Task: estimate the r2SCAN + Boltzmann transport with a constant mean free path result for D024 TiPd3 (space group P63/mmc) (r2SCAN structure) (remark: this method missed its lab check).
Answer: initial slope dρ_H/dB of the ordinary Hall resistivity for B ∥ a at 295 K (negative if electron-like) 1.82 ×10⁻¹⁰ m³/C, ordinary part of the weak-field Hall coefficient at 295 K for H//c (R_H < 0 if electron-like) 15.9 ×10⁻¹⁰ m³/C and orientationally averaged weak-field ordinary Hall coefficient at 295 K 6.52 ×10⁻¹⁰ m³/C

Task: estimate the HSE06 + Boltzmann transport with a constant relaxation time result for jacutingaite (HgPt2Se3) (r2SCAN-optimized geometry) (remark: the same calculation in r2SCAN missed its lab check on Hall coefficients for a constant mean free path; this method found a gap on its coarse mesh, which may be false).
Answer: initial slope dρ_H/dB of the ordinary Hall resistivity for B ∥ a at 295 K (negative if electron-like) -102 ×10⁻¹⁰ m³/C, ordinary part of the weak-field Hall coefficient at 295 K for H//c (R_H < 0 if electron-like) -101 ×10⁻¹⁰ m³/C and orientationally averaged weak-field ordinary Hall coefficient at 295 K -102 ×10⁻¹⁰ m³/C

Q: What does PBEsol + Boltzmann transport with a constant relaxation time give for Zr2Cu intermetallic (space group C2/m) (structure optimized with r2SCAN, axes chosen so that a > c > b) (remark: the same calculation in r2SCAN missed its lab check on Hall coefficients for a constant mean free path; the mean Hall coefficient's sign depends on the scattering that is assumed)?
A: The orientationally averaged weak-field ordinary Hall coefficient at 295 K is -0.770 ×10⁻¹⁰ m³/C.

Task: estimate the HSE06 + Boltzmann transport with a constant mean free path result for Zr5SiSb3 (space group P6_3/mcm) (r2SCAN-optimized geometry) (remark: the same calculation in r2SCAN missed its lab check).
Answer: initial slope dρ_H/dB of the ordinary Hall resistivity for B ∥ a at 295 K (negative if electron-like) -22.6 ×10⁻¹⁰ m³/C, ordinary part of the weak-field Hall coefficient at 295 K for H//c (R_H < 0 if electron-like) -5.70 ×10⁻¹⁰ m³/C and orientationally averaged weak-field ordinary Hall coefficient at 295 K -17.0 ×10⁻¹⁰ m³/C